DFT results

SnZrO<sub>4</sub> (P2<sub>1</sub>2<sub>1</sub>2, #18) / PBEsol, with faces that a learned potential relaxed and DFT didn't / formation energy of a 5 nm particle, from slabs that a learned potential relaxed and DFT didn't: -2.416 eV per atom
CdIn2Te4 (P-42m) / r2SCAN+rVV10, with faces that a learned potential relaxed and DFT didn't / formation energy of a 5 nm particle, from slabs that a learned potential relaxed and DFT didn't: -0.325 eV per atom
Li4SrCu3F12 (Im-3) / r2SCAN, with faces that a learned potential relaxed and DFT didn't / formation energy of a 5 nm particle, from slabs that a learned potential relaxed and DFT didn't: -2.693 eV per atom
Zn<sub>2</sub>Co<sub>4</sub>La<sub>6</sub>LiNaB<sub>4</sub> (P4mm, #99) / r2SCAN+rVV10, with faces that a learned potential relaxed and DFT didn't / formation energy of a 5 nm particle, from slabs that a learned potential relaxed and DFT didn't: -0.163 eV per atom
Ni4GeO6 (Pmma) / r2SCAN+U, with faces that a learned potential relaxed and DFT didn't / formation energy of a 5 nm particle, from slabs that a learned potential relaxed and DFT didn't: -1.319 eV per atom
HgB<sub>18</sub>As<sub>4</sub>P<sub>16</sub> (P-42m, #111) / r2SCAN, with faces that a learned potential relaxed and DFT didn't / formation energy of a 5 nm particle, from slabs that a learned potential relaxed and DFT didn't: -0.214 eV per atom
HgCoVTi (P4/nmm, #129) / r2SCAN, with faces that a learned potential relaxed and DFT didn't / formation energy of a 5 nm particle, from slabs that a learned potential relaxed and DFT didn't: 0.105 eV per atom
TaBa<sub>3</sub>NaO<sub>6</sub> (R-3c, #167) / r2SCAN, with faces that a learned potential relaxed and DFT didn't / formation energy of a 5 nm particle, from slabs that a learned potential relaxed and DFT didn't: -2.853 eV per atom
Mn<sub>4</sub>Y<sub>3</sub>CaSrK<sub>3</sub>O<sub>16</sub> (P2<sub>1</sub>/m, #11) / r2SCAN, with faces that a learned potential relaxed and DFT didn't / formation energy of a 5 nm particle, from slabs that a learned potential relaxed and DFT didn't: -2.603 eV per atom
Fe<sub>4</sub>CaB<sub>4</sub> (P4<sub>2</sub>/n, #86) / r2SCAN, with faces that a learned potential relaxed and DFT didn't / formation energy of a 5 nm particle, from slabs that a learned potential relaxed and DFT didn't: -0.049 eV per atom
WGa<sub>2</sub>N<sub>4</sub> (Fd-3m, #227) / r2SCAN, with faces that a learned potential relaxed and DFT didn't / formation energy of a 5 nm particle, from slabs that a learned potential relaxed and DFT didn't: -0.205 eV per atom
tantalum monosulfide (P-6m2, #187), face: (0 0 1) / r2SCAN, with faces that a learned potential relaxed and DFT didn't / formation energy of a 5 nm particle, from slabs that a learned potential relaxed and DFT didn't: -0.651 eV per atom
CuLiO<sub>2</sub> (P-1, #2) / r2SCAN+U, with faces that a learned potential relaxed and DFT didn't / formation energy of a 5 nm particle, from slabs that a learned potential relaxed and DFT didn't: -1.164 eV per atom
ordered Zr<sub>0.5</sub>Ti<sub>0.5</sub>N (Fd-3m, #227) / r2SCAN, with faces that a learned potential relaxed and DFT didn't / formation energy of a 5 nm particle, from slabs that a learned potential relaxed and DFT didn't: -1.705 eV per atom
MoFe4Sb4 (I4/m) / r2SCAN, with faces that a learned potential relaxed and DFT didn't / formation energy of a 5 nm particle, from slabs that a learned potential relaxed and DFT didn't: 0.235 eV per atom
Hf<sub>4</sub>In<sub>2</sub>N<sub>3</sub> (P-3m1, #164) / r2SCAN, with faces that a learned potential relaxed and DFT didn't / formation energy of a 5 nm particle, from slabs that a learned potential relaxed and DFT didn't: -1.131 eV per atom
diiron trioxide (Ia-3, #206) / r2SCAN+U, with faces that a learned potential relaxed and DFT didn't / formation energy of a 5 nm particle, from slabs that a learned potential relaxed and DFT didn't: -1.559 eV per atom
SrH<sub>2</sub>Te<sub>2</sub>O<sub>8</sub> (P2<sub>1</sub>/c, #14) / r2SCAN, with faces that a learned potential relaxed and DFT didn't / formation energy of a 5 nm particle, from slabs that a learned potential relaxed and DFT didn't: -1.375 eV per atom
Ag<sub>2</sub>YNa (P4/nmm, #129) / r2SCAN+rVV10, with faces that a learned potential relaxed and DFT didn't / formation energy of a 5 nm particle, from slabs that a learned potential relaxed and DFT didn't: -0.033 eV per atom
In<sub>5</sub>Pd<sub>3</sub>RbCs<sub>2</sub> (P-3m1, #164) / r2SCAN+rVV10, with faces that a learned potential relaxed and DFT didn't / formation energy of a 5 nm particle, from slabs that a learned potential relaxed and DFT didn't: -0.272 eV per atom
Gd2O3 (R-3m) / r2SCAN, with faces that a learned potential relaxed and DFT didn't / formation energy of a 5 nm particle, from slabs that a learned potential relaxed and DFT didn't: -3.495 eV per atom
BiMgNa (P-62m, #189), face: (0 0 1) / r2SCAN, with faces that a learned potential relaxed and DFT didn't / formation energy of a 5 nm particle, from slabs that a learned potential relaxed and DFT didn't: -0.338 eV per atom
CrSb<sub>2</sub>O<sub>6</sub> (C2/c, #15) / r2SCAN+U, with faces that a learned potential relaxed and DFT didn't / formation energy of a 5 nm particle, from slabs that a learned potential relaxed and DFT didn't: -1.722 eV per atom
NaTbMgZr2B5 (P-3m1) / r2SCAN+rVV10, with faces that a learned potential relaxed and DFT didn't / formation energy of a 5 nm particle, from slabs that a learned potential relaxed and DFT didn't: -0.578 eV per atom